r²SCAN+rVV10 gives Cs2U3S8 in C2/m a m*_DOS (electrons) of 3.7 m₀, an effective density of states in the conduction band at 300 K of 1.8e+20 cm⁻³, a spacing of the two lowest conduction bands in the spin channel of the CBM of 0.25 eV, an energy separation to the opposite-spin conduction band minimum of 0.32 eV, a hole effective mass of 1.9 m₀ and a valence band DOS mass of 3.0 m₀.

r²SCAN+rVV10 predicts that monoclinic C₁₀H₁₀Cl₂N₂ in C2/c has a m*_DOS (electrons) of 8.9 m₀, an effective density of states in the conduction band at 300 K of 6.7e+20 cm⁻³, a spacing of the two lowest CBs of 0.00 eV, a hole effective mass of 9.9 m₀, a valence band DOS mass of 14 m₀ and a N_v at 300 K of 1.4e+21 cm⁻³.

DFT (r2SCAN) predicts that monoclinic ZnSbF₅ in C2/c has a m*_DOS (electrons) of 12 m₀, an effective density of states in the conduction band at 300 K of 1e+21 cm⁻³, a spacing of the two lowest CBs of 0.10 eV, a hole effective mass of 2.5 m₀, a valence band DOS mass of 6.2 m₀ and a N_v at 300 K of 3.9e+20 cm⁻³.

DFT (r2SCAN) gives monoclinic Ga₂SrO₄ in P2₁/c a m*_DOS (electrons) of 0.37 m₀, an effective density of states in the conduction band at 300 K of 5.7e+18 cm⁻³, a spacing of the two lowest CBs of 1.56 eV, a valence band DOS mass of 21 m₀, a N_v at 300 K of 2.4e+21 cm⁻³ and a valence-band separation E_v1 − E_v2 of 0.00 eV.

DFT (r2SCAN) predicts that CaBiO3 in C2/m has a m*_DOS (electrons) of 0.49 m₀, an effective density of states in the conduction band at 300 K of 8.7e+18 cm⁻³, a spacing of the two lowest CBs of 3.40 eV, a hole effective mass of 1.1 m₀, a valence band DOS mass of 2.0 m₀ and a N_v at 300 K of 7.3e+19 cm⁻³.

r²SCAN+rVV10 predicts that tetragonal AlGaMnSe₄ in I4̄ has a m*_DOS (electrons) of 0.99 m₀, an effective density of states in the conduction band at 300 K of 2.5e+19 cm⁻³, a spacing of the two lowest conduction bands in the spin channel of the CBM of 0.27 eV, a hole effective mass of 2.2 m₀, a valence band DOS mass of 3.5 m₀ and a N_v at 300 K of 1.6e+20 cm⁻³.

DFT (r2SCAN) predicts that tetragonal CoSr₂H₅ in I4mm has a m*_DOS (electrons) of 3.6 m₀, an effective density of states in the conduction band at 300 K of 1.7e+20 cm⁻³, a spacing of the two lowest CBs of 1.52 eV, a hole effective mass of 1.9 m₀, a valence band DOS mass of 4.0 m₀ and a N_v at 300 K of 2e+20 cm⁻³.

r²SCAN+rVV10 predicts that Cs3Sm2DySe6 in C2/m has a m*_DOS (electrons) of 1.2 m₀, an effective density of states in the conduction band at 300 K of 3.2e+19 cm⁻³, a spacing of the two lowest CBs of 0.49 eV, a hole effective mass of 0.79 m₀, a valence band DOS mass of 1.5 m₀ and a N_v at 300 K of 4.4e+19 cm⁻³.

r²SCAN+rVV10 gives triclinic C₁₅H₁₃MnNO₅ in P1̄ a m*_DOS (electrons) of 4.8 m₀, an effective density of states in the conduction band at 300 K of 2.7e+20 cm⁻³, a spacing of the two lowest conduction bands in the spin channel of the CBM of 0.23 eV, an energy separation to the opposite-spin conduction band minimum of 0.03 eV, a hole effective mass of 26 m₀ and a valence band DOS mass of 9.3 m₀.

DFT (r2SCAN) predicts that tetragonal HgMgSi₂As₄ in I4̄ has a m*_DOS (electrons) of 0.11 m₀, an effective density of states in the conduction band at 300 K of 9.5e+17 cm⁻³, a spacing of the two lowest CBs of 0.52 eV, a hole effective mass of 0.50 m₀, a valence band DOS mass of 0.64 m₀ and a N_v at 300 K of 1.3e+19 cm⁻³.

DFT (r2SCAN) gives monoclinic Mg₃Na₂F₈ in C2/m a m*_DOS (electrons) of 0.58 m₀, an effective density of states in the conduction band at 300 K of 1.1e+19 cm⁻³, a spacing of the two lowest CBs of 4.27 eV, a hole effective mass of 11 m₀, a valence band DOS mass of 18 m₀ and a N_v at 300 K of 2e+21 cm⁻³.

DFT (r2SCAN) gives orthorhombic Nb₃NaO₈ in Pmmn a m*_DOS (electrons) of 2.5 m₀, an effective density of states in the conduction band at 300 K of 1e+20 cm⁻³, a spacing of the two lowest CBs of 0.00 eV, a hole effective mass of 5.0 m₀, a valence band DOS mass of 6.4 m₀ and a N_v at 300 K of 4.1e+20 cm⁻³.